{"compound": "cubic LaNi₇Pt₅₆", "space_group": "Fm3̄m, no. 225", "method": "DFT-r2SCAN", "ρ [g/cc]": 19.66, "formation energy ΔEcp relative to the most competing phases [meV per atom]": 43, "atomisation energy per atom [eV atom⁻¹]": 5.62, "N(EF) [per eV per atom]": 1.22}
{"compound": "V4Ni12Cu3Ga", "space_group": "P21/m", "method": "DFT-r2SCAN", "ρ [g/cc]": 8.74, "formation energy ΔEcp relative to the most competing phases [meV per atom]": 31, "atomisation energy per atom [eV atom⁻¹]": 4.63, "N(EF) [per eV per atom]": 0.56}
{"compound": "tetragonal SrLu₂Y₉Zn₂S₁₀", "space_group": "P4/nmm, no. 129", "method": "DFT-r2SCAN", "ρ [g/cc]": 5.34, "formation energy ΔEcp relative to the most competing phases [meV per atom]": 52, "atomisation energy per atom [eV atom⁻¹]": 5.25, "N(EF) [per eV per atom]": 0.34}
{"compound": "Cu2CdSiS4", "space_group": "Pmn21", "observed": "density 4.27 g/cm³ (orthorhombic, X-ray density)", "method": "r2SCAN+rVV10", "ρ [g/cc]": 4.36, "formation energy ΔEcp relative to the most competing phases [meV per atom]": -16, "atomisation energy per atom [eV atom⁻¹]": 3.97}
{"compound": "B20 FeSi", "observed": "density 6.1 g/cm³", "method": "DFT-r2SCAN", "ρ [g/cc]": 6.35, "atomisation energy per atom [eV atom⁻¹]": 4.94, "N(EF) [per eV per atom]": 0.328}
{"compound": "tetragonal ordered NiCuGa₀.₂₅Al₁.₇₅", "space_group": "P4mm, no. 99", "method": "DFT-r2SCAN", "ρ [g/cc]": 6.31, "formation energy ΔEcp relative to the most competing phases [meV per atom]": 34, "atomisation energy per atom [eV atom⁻¹]": 4.32, "N(EF) [per eV per atom]": 0.22}
{"compound": "hexagonal KSnP", "space_group": "P6₃mc, no. 186", "method": "r2SCAN+rVV10", "ρ [g/cc]": 3.60, "atomisation energy per atom [eV atom⁻¹]": 3.11}
{"compound": "CuTe", "space_group": "P3m1", "observed": "CuTe (Pmmn): cohesive energy 578 kJ/mol (heats of formation); CuTe (orthorhombic, Pmmn): density 7.09 g/cm³ (298 K)", "method": "DFT-r2SCAN", "ρ [g/cc]": 6.56, "formation energy ΔEcp relative to the most competing phases [meV per atom]": 29, "atomisation energy per atom [eV atom⁻¹]": 3.14, "N(EF) [per eV per atom]": 0.51}